{"formula": "B2CS", "sg": "I-42d", "case": "(110) surface, 7.3 Å film", "xc": "GGA-PBEsol", "electron affinity [eV]": 4.43}
{"formula": "monoclinic Ga6PAs5", "sg": "No. 8", "case": "(0 1 0) facet, film thickness 6.0 Å", "xc": "r²SCAN", "electron affinity [eV]": 4.78}
{"formula": "orthorhombic Ba2HgAsBi", "sg": "No. 36", "case": "(1 0 0) facet, film thickness 7.2 Å", "xc": "HSE12", "electron affinity [eV]": 2.49}
{"formula": "CdZn2STe2", "sg": "Imm2", "case": "(010) surface, 12.8 Å film", "xc": "r²SCAN", "electron affinity [eV]": 3.89}
{"formula": "Sn3S4Se2", "sg": "C2/m", "case": "sheet, 2 layers", "xc": "PBEsol+D3(BJ)", "electron affinity [eV]": 5.28}
{"formula": "cubic SnF3", "sg": "No. 225", "case": "(0 0 1) facet, film thickness 13.0 Å", "xc": "HSE", "electron affinity [eV]": 4.36}
{"formula": "α-strontium monouranate", "case": "(11-20) facet, film thickness 5.8 Å", "xc": "r2SCAN+D3(BJ)-ATM", "electron affinity [eV]": 2.91}
{"formula": "ZnSeF", "sg": "C2", "case": "(100) surface, 13.6 Å film", "xc": "r²SCAN", "electron affinity [eV]": 4.69}
{"formula": "Al2SbBi", "case": "(110) film, around 9 angstroms thick, outermost bismuth swapped out for arsenic", "xc": "r²SCAN", "electron affinity [eV]": 4.07}
{"formula": "orthorhombic MgHg2S3", "sg": "No. 44", "case": "(0 1 0) facet, film thickness 18.4 Å", "xc": "optB86b-vdW", "electron affinity [eV]": 5.22}
{"formula": "tetragonal ordered AlP0.8Sb0.2", "sg": "No. 82", "case": "(1 0 0) facet, film thickness 8.8 Å", "xc": "rev-vdW-DF2", "electron affinity [eV]": 4.60}
{"formula": "trigonal CdTiTeO6", "sg": "No. 149", "case": "(11-20) facet, film thickness 10.3 Å", "xc": "r²SCAN", "electron affinity [eV]": 5.33}